r2SCAN-L run on La3AlS (Pm-3m, No. 221) finished: average DOS within approximately ±0.2 eV of the Fermi level = 0.615 states/eV per atom